a lone Ag adatom at a step of Mo(110) whose edge runs along a close-packed row was studied in DFT-PBEsol, where its step-foot site energy referenced to the terrace equals -0.475 eV.
a single Pt adatom at an A-type step on Pt(111) was studied in r2SCAN+rVV10 (remark: the slab's magnetism may be an artefact), where its step-foot site energy referenced to the terrace equals -1.145 eV.
Within RPBE, an isolated Cu adatom at an Ag-alloyed B-type step edge on Cu(111) (Ag in alternate edge sites) (remark: the adatom is metastable, as it's lower once it enters or rearranges the surface; the added element's arrangement is assumed) is found to have a step-foot site energy referenced to the terrace of -0.435 eV.
Within RPBE, a single Ru adatom at a B step (with a triangular microfacet) of Ir(111) (remark: functionals disagree on its spin) is found to have a step-foot site energy referenced to the terrace of -0.820 eV.
a single Rh adatom at an A-type step on Rh(111) with W in every other edge site was studied in DFT-PBEsol (remark: the added element's arrangement is assumed), where its step-foot site energy referenced to the terrace equals -1.659 eV.
Within r2SCAN+rVV10, an isolated Ru adatom at the A-type step (square microfacet) of Ru(0001), with every third edge site occupied by Al (remark: the slab's magnetism may be an artefact; the added element's arrangement is assumed) is found to have a step-foot site energy referenced to the terrace of -1.202 eV.
Within DFT-PBEsol, a single Mo adatom at a close-packed step of Ta(110) is found to have a step-foot site energy referenced to the terrace of -1.244 eV.
Within r2SCAN+rVV10, a single Ru adatom at an A step (with a square microfacet) of Co(0001) is found to have a step-foot site energy referenced to the terrace of -0.717 eV.